electron-induced cleavage of a free Co(SiH$_3$)(CO)$_2$ molecule into neutral Co(CO)$_2$, the SiH$_3$⁺ fragment ion and 2 outgoing electrons
functional: ωB97M-V//ωB97X-D3(BJ)
remark: not checked against measurements; the double hybrid and the other functionals disagree; a ground state's spin is unsure
thermochemical reaction threshold ΔE(0 K): 9.96 eV

slab model of the orthorhombic Pca21 ZrO$_2$ (010) surface (free-standing, 6 cation layers), polar axis c, with 1 H2O taken up on each face per 27 Å² cell
functional: HSE06 on r2SCAN+rVV10 geometries
remark: this method missed its lab check; sensitive to the arrangement of H; the k-mesh can miss a band edge
ionisation energy from the bulk band edge (mean of both faces): 7.71 eV

tungsten carbide (WC) [#187], vacancy-assisted Cu migration, on W's site, paired with a vacancy of W, rich limits set by the pure elements or spontaneous vacancies, ignoring other compounds
functional: optB86b-vdW on r2SCAN geometries
remark: the same calculation in r2SCAN missed its lab check; diffusion in real samples may be far faster
E$_a$ for diffusion, equilibrium c$_v$, W-rich: 9.23 eV
E$_a$ for diffusion, equilibrium c$_v$, C-rich: 8.74 eV

As1 Ge1 Se1 [#52], B in an interstitial position (B$_\text{i}$)
functional: r2SCAN+rVV10
Bader charge of the B atom in charge state +3: 0.72 e
Bader charge of the B atom in charge state -1: -0.13 e

the gas-phase dissociation AlOCl2 → AlOCl + Cl
functional: r2SCAN-D4//ωB97X-D3(BJ)
remark: not checked against measurements
bond dissociation energy at 0 K: 3.37 eV

the reaction Si2* → 2 Si* on Al/Sc-terminated Al3Sc(111)
functional: RPBE//rev-vdW-DF2
remark: not checked against measurements
energy change of the surface reaction, each species adsorbed on its own: -0.68 eV

Cu2 In1 La2 [#127], r2SCAN structure
functional: r2SCAN
specific Sharvin conductance, (001) plane: 0.469 ×10¹⁵ S/m²
specific Sharvin conductance, (100) plane: 0.366 ×10¹⁵ S/m²
specific Sharvin conductance, (110) plane: 0.355 ×10¹⁵ S/m²
specific Sharvin conductance, (101) plane: 0.469 ×10¹⁵ S/m²
specific Sharvin conductance, (111) plane: 0.464 ×10¹⁵ S/m²

MoO$_2$(NH$_2$)Cl* → MoO$_2$(NH$_2$)* + Cl* on the Mo/N-terminated β-Mo$_2$N(001) surface
functional: harmonic transition-state theory on r2SCAN+rVV10//rev-vdW-DF2
remark: the same calculation in rev-vdW-DF2 missed its lab check on barriers; the program warned about an electronic state
log10 of the forward rate constant in s⁻¹ at 200 °C: 8.1
log10 of the forward rate constant in s⁻¹ at 300 °C: 9.1
log10 of the forward rate constant in s⁻¹ at 400 °C: 9.7
300 °C reverse rate constant per site at unit coverages, log10(k/s⁻¹): 13.0

Si(111), with one H on each top Si atom, then modified (H replaced by Cl: 5.2 per nm²), recoil ejection of SiCl from the surface, kick along the outward normal to the group SiCl as a whole, which has 3 Si-Si bonds to the surface and whose Si lies 2.07 Å below the highest atom, 1.15 nm² cell at 0 K
functional: RPBE on r2SCAN geometries
remark: the same calculation in r2SCAN missed its lab check on differences between elements' cohesive energies
unrelaxed removal energy of neutral SiCl (all atoms fixed): 5.21 eV

transformation of SiHF(GeH$_3$)$_2$ plus H$_2$O into SiHF(OH)(GeH$_3$) plus GeH$_4$ under aqueous conditions, undissociated molecules at 1 mol/L in pure water, no explicit solvent
functional: ωB97M-V/SMD//B3LYP-D4
remark: checked against only a few measurements
ΔG$_{rxn}$ at 25 °C: -97.0 kJ/mol
electronic energy of reaction: -81.1 kJ/mol

the aqueous oxidation of the Si-Si bond of Si(OH)3-SiH3 (a cluster model of silicon) by HO2⁻, 2 further explicit waters, etchant at 1 mol/L, multistep oxidation
functional: DLPNO-CCSD(T)/CBS//B3LYP-D4 plus ωB97M-V/SMD solvation
remark: this method missed its lab check; the change with temperature is unreliable
per-bond log10 TST rate (rate in s⁻¹) for 1 M etchant at T = 80 °C: 9.0

InGaZnO$_4$ (amorphous, quench rate = 270 K/ps), In atom (neighbours O at 2.03, 2.11, 2.14, 2.20 and 2.22 Å; nearest metal In at 3.19 Å; 4.32 Å from the defect) at an O vacancy holding one H (charge 0; as H on metal; the missing O was bonded to 1 In, 1 Ga and 1 Zn; nearest metals Zn at 1.7 Å, In at 2.1 Å, Ga at 2.5 Å, Zn at 3.2 Å and Zn at 3.5 Å)
functional: HSE06 on r2SCAN geometries
remark: a learned potential made the glass; this form is never the stable one in HSE06
local s spin magnetization inside the PAW sphere: 0.002 electrons
p-projected spin density integrated over the atomic PAW sphere: 0.001 electrons
l = 2 spin population in the atom's PAW augmentation sphere: 0.001 electrons